Computed values

| crystal | space group | case | theory | remark | result |
|---|---|---|---|---|---|
| Y4N2STe2 | C2/m | -1.6% uniaxial strain along [001] | PBEsol | - | strain energy 0.560 meV per atom; uniaxial tensile stress (negative in compression) -0.327 GPa |
| In2CoAu2Ag | P3m1 | - | r2SCAN | - | ΔH_f 0.11 eV per atom |
| FeRh2Al3 | P4/mmm | - | HSE06 | - | bulk modulus K 211 GPa |
| Ru4ReV5 | P4/mmm | - | HSE06 | - | density of states within about 0.2 eV of the Fermi energy 1.002 states/eV per atom |
| GaAlYN3 | Imm2 | - | PBEsol | - | electron effective mass m* 0.20 m₀ |
| ZnMnMg | P4/nmm | - | r2SCAN | doubtful: a missing or small moment may come from starting with too little spin, or none | ΔH_f 0.20 eV per atom |
| SnNi14Mn | P4/mmm | - | HSE06 | doubtful: it includes the strain energy of another functional's geometry | ΔH_f -0.11 eV per atom |
| Sn3S2Se2Te2 | P3m1 | P3m1 order with 33% unlike pairs | HSE06+D3(BJ) | - | density of states within about 0.4 eV of the Fermi energy 0.156 states/eV per atom |
| WPt6Ga | P4/mmm | - | HSE06 | - | volume 15.1 Å³/atom |
| MgGa2SnN4 | Pmm2 | on the lattice of MgSc2SnN4 | PBEsol | doubtful: the gap is so narrow that the bands may be crossed or inverted | theoretical minimum direct energy gap 0.220 eV |
| C7H10O5 | P1 | at 4 GPa | rVV10 | - | theoretical minimum direct energy gap 4.554 eV |
| ZnHgCd2S4 | Cm | - | Stillinger-Weber (force field) | - | volume 23.6 Å³/atom |
| Ga4NAs2Sb | R3m | on the lattice of In4NAs2Sb | HSE06 | - | density of states within about 0.2 eV of the Fermi energy 0.123 states/eV per atom |
| Zr2NbTe3SSe2 | Cm | - | rVV10 | - | density of states within about 0.2 eV of the Fermi energy 0.487 states/eV per atom; shear modulus (VRH average) 19.15 GPa; E_VRH 48.03 GPa; VRH Poisson's ratio 0.254 |
| wurtzite-kesterite ZnAg2SiS4 | - | at 1.5 GPa | r2SCAN | - | electron effective mass m* 0.23 m₀ |
| FeMn7 | Fm-3m | - | PBEsol | - | density of states within about 0.2 eV of the Fermi energy 1.451 states/eV per atom; shear modulus (VRH average) 153.4 GPa; E_VRH 395.5 GPa; elastic stiffness coefficient c11 446.5 GPa; elastic stiffness coefficient c12 245.7 GPa; elastic stiffness coefficient c44 203.8 GPa |
| C6H4F4Br2N2 | P-1 | - | rVV10 | doubtful | electron effective mass m* 5.38 m₀ |
| RuSe4 | C2/m | -1.5% biaxial strain in the (001) plane | rev-vdW-DF2 | - | density of states within about 0.2 eV of the Fermi energy 0.325 states/eV per atom; strain energy 4.392 meV per atom; mean in-plane stress (negative in compression) -2.175 GPa |
| GeCrF6 | R-3 | - | PBEsol | - | density of states within about 0.2 eV of the Fermi energy 0.296 states/eV per atom; DOS spin polarization near E_F 99.39 %; shear modulus (VRH average) 17.76 GPa; E_VRH 40.75 GPa; elastic stiffness coefficient c11 37.60 GPa; elastic stiffness coefficient c12 -6.04 GPa |
| W2Ta3CN4 | P3m1 | - | PET-OMat-S (machine-learned potential) | - | shear modulus (VRH average) 202.6 GPa; E_VRH 508.1 GPa; elastic stiffness coefficient c11 629.6 GPa; elastic stiffness coefficient c12 198.8 GPa; elastic stiffness coefficient c13 186.0 GPa; elastic stiffness coefficient c33 702.4 GPa |
| rhombohedral CdUO4 | - | - | DD-RSH-CAM | - | theoretical minimum direct energy gap 4.750 eV |
| Ta4Ti4TeSe3 | I4mm | on the lattice of Hf4Ta4TeSe3 | rVV10 | doubtful | elastic stiffness coefficient c11 151.3 GPa; elastic stiffness coefficient c12 19.08 GPa; elastic stiffness coefficient c33 25.90 GPa; VRH Poisson's ratio 0.170; v_L (polycrystal) 2.934 km/s; θ_D from the mean sound velocity 217.4 K |
| carbon disulfide (CS2) | P63/mmc | - | HSE06 | doubtful: it includes the strain energy of another functional's geometry | structural energy difference relative to the Cmce form 1669 meV per atom |
| Ir2Mg4YSr | Amm2 | - | r2SCAN | - | density 6.063 g cm⁻³; mean NN distance 2.788 Å; cell parameter a 8.210 Å; unit-cell edge length b 4.220 Å; unit cell dimension c 10.41 Å; average of the 9 shortest interatomic distances from the Ir site 2.834 Å |